Cs2CdCoO4 [I-4] was studied in r2SCAN+U, where its volume equals 19.7 Å³/atom.

Within r2SCAN, the (021) surface of GaLaGeO5 [#55] is found to have a surface energy of 1.00 J/m2.

CsSb3O8 [P-3m1] (carriers: electrons) was studied in PBEsol, with HSE06's band energies, where its acoustic phonons' share of the electrons' resistance, to the nearest 5% equals 0.00 % and its electrons' density-of-states mass on HSE06's bands equals 0.49 mₑ.

Within r2SCAN, the (111) surface of cubic perovskite CoCaH3 is found to have a surface energy of 1.46 J/m2.